DFT results

Compound, Symmetry, Case, Functional, Remark, Result
Mg5Zr3, I4/mmm, -1.5% biaxial strain in the (001) plane, DFT (r2SCAN), -, strain along the (001) plane normal 2.097 %
C19H14F6N2, P-1, -, rVV10, doubtful: the cell isn't fully relaxed, calculated VBM–CBM gap 1.67 eV
DyAgCu4, "F-43m, no. 216", "(111) biaxial strain, ε = +1%", PET-OMat-S (machine-learned potential), -, ΔE vs. the undeformed cell 1.229 meV atom⁻¹; mean biaxial stress (tension positive) 1.295 GPa
V4CdO10, Amm2, +1.5% uniaxial strain along [001], DFT-PBEsol, -, magnetic moment 0.13 μB/atom